Computed values

We ran DFT-r2SCAN on Zr2NiSn (space group P2_1/m) and found that its D_calc is 7.454 g cm⁻³, its average distance from each atom to its closest neighbor is 2.652 angstrom, its a is 5.685 angstrom, its length of lattice vector b is 3.784 angstrom, its lattice parameter c is 7.889 angstrom and its β angle of the conventional unit cell is 109.1 deg.
We ran DFT-HSE06 on Sr2Cu2Al (space group Immm) and found that its theoretical band-gap energy is 0.00 eV.
When CaZr2TeO8 (space group Cmmm) ((001) in-plane biaxial strain of +3%, no out-of-plane cell relaxation) is calculated with HSEsol, the lowest q = 0 optical phonon frequency ν_opt (minus sign if imaginary) is 96.48 1/cm.
When Ni2TaAl3 (space group Cmmm) is calculated with PET-OMat-S (machine-learned potential) (remark: without LO-TO splitting), the highest Γ-point phonon frequency is 384 1/cm.
We ran rVV10 on laitakarite (Bi4Se3) ((0001) in-plane biaxial strain of +3%, no out-of-plane cell relaxation) and found that its lowest q = 0 optical phonon frequency ν_opt (minus sign if imaginary) is 18.99 1/cm.
We ran DD-r2SCANH on Ca4ZnO5 (space group I4) and found that its theoretical E_g^dir is 6.191 eV.
We ran DFT-PBEsol on Ru2CoAl4 (space group R-3m) (remark: without LO-TO splitting) and found that its highest Γ-point phonon frequency is 351 1/cm.
We ran DD-r2SCANH on Si2Br (space group R-3m) and found that its theoretical E_g^dir is 2.539 eV.
When Sc4Sb3Se (space group Cmmm) is calculated with r2SCAN+SOC, the mean atomic volume is 24.2 Å3/atom.
We ran LAK on MgZnSe2 (space group Pmn2_1) and found that its theoretical band-gap energy is 2.43 eV.
When Ir4PtAl5 (space group P4/mmm) is calculated with DFT (LDA), the average DOS within approximately ±0.2 eV of the Fermi level is 0.213 states/eV per atom.
When Au2Al2SeS3 (space group Cm) is calculated with DD-PBE0, the theoretical E_g^dir is 3.331 eV.
We ran DFT-HSE06 on ScNi4Cu (space group F-43m) (at 2 GPa) and found that its lowest q = 0 optical phonon frequency ν_opt (minus sign if imaginary) is 122.0 1/cm.
When V2TaSn (space group Cmcm) (-0.75% (001) biaxial strain) is calculated with DFT-PBEsol, the mean atomic volume is 15.7 Å3/atom.
We ran DFT-HSE06 on YCo2P2 (space group I4/mmm) (-0.8% biaxial strain in the (100) plane) and found that its lowest q = 0 optical phonon frequency ν_opt (minus sign if imaginary) is 176.6 1/cm.
We ran DFT-r2SCAN on Cs3TaS2Se2 (space group Fmm2) ((001) in-plane biaxial strain of +2%, no out-of-plane cell relaxation) and found that its theoretical band-gap energy is 2.87 eV.
When ScIn3Ga2N6 (space group P3m1) is calculated with DFT-r2SCAN, the CBM effective mass is 0.15 mₑ.
When Mg3Y2Sc (space group P4/mmm) is calculated with DFT-HSE06, the average DOS within approximately ±0.2 eV of the Fermi level is 0.928 states/eV per atom.
We ran DFT-r2SCAN on CaBeF4 (space group I4_1/a) (under +5.4% shear between [110] and [001]) and found that its average distance from each atom to its closest neighbor is 1.689 angstrom, its distance from calcium to the closest atom in its first coordination shell is 2.316 angstrom and its d_max from Ca to its first coordination shell is 2.464 angstrom.
When Ca6S5Se (space group C2/m) (at 4 GPa) is calculated with DFT-r2SCAN, the ε(0) is 9.9.
We ran DFT-r2SCAN on SrTlB2O6 (space group R-3) and found that its average DOS within approximately ±0.2 eV of the Fermi level is 0.482 states/eV per atom.
We ran DFT-r2SCAN on ZrSi2C3 (space group Imm2) (-2.4% biaxial strain in the (100) plane) and found that its mean atomic volume is 11.7 Å3/atom.
When Ag2Cd2In2TeSe5 (space group P1) (at the lattice parameters of Ag2Zn2In2TeSe5) is calculated with DFT-r2SCAN, the average distance from each atom to its closest neighbor is 2.565 angstrom and the average nearest-neighbor distance at the 4-coordinate Cd site is 2.637 angstrom.
We ran HISS on LiIBr2 (space group P6_3/mmc) (remark: without LO-TO splitting) and found that its highest Γ-point phonon frequency is 265 1/cm.
When Nb3Mo3AgAl (space group R3) is calculated with DFT-PBEsol (remark: doubtful), the intrinsic resistivity at 300 K is 142.5 μΩ cm.
When Ca3Sn2GeTe6 (space group P1) is calculated with DFT-HSE06, the theoretical band-gap energy is 0.75 eV.
When Mg2Zr2Hg (space group I4/mmm) is calculated with PET-OMat-S (machine-learned potential), the C44 is 53.98 GPa and the ν_VRH is 0.331.
We ran DFT-PBEsol on HfTiO4 (space group P2_1/m) and found that its mean atomic volume is 10.6 Å3/atom.
When α-oxygen (O) (at 6 GPa) is calculated with rVV10, the max. atomic spin moment m_s is 0.646 Bohr magnetons.
We ran DFT-PBEsol on Cs3RbBr4 (space group Cmmm) (ε_[001] = +2%, uniaxial) and found that its mean atomic volume is 45.2 Å3/atom.
We ran DFT-r2SCAN on MgBi4O8 (space group P-1) (+1% (001) biaxial strain) (remark: without LO-TO splitting) and found that its highest Γ-point phonon frequency is 551 1/cm.
We ran DFT-HSE06 on LiSr2BiO (space group P4/mmm) and found that its mean atomic volume is 24.0 Å3/atom.